Calculated properties

When the ligand transfer F* + HBr → Br* + HF, which hands Br to a top Sc atom (originally bonded to 5 F) on ScF₃(100) at its fivefold site (lateral cell area of 1.62 nm²) is calculated with HSE06-D3(BJ)//r2SCAN+rVV10 (remark: not checked against measurements), the reaction energy from the separated reactants to the separated products is -0.08 eV, the reaction energy to the adsorbed products, referenced to the separated reactants, excluding desorption is -0.39 eV and the desorption energy (E_des) of the gas-phase product is 0.31 eV.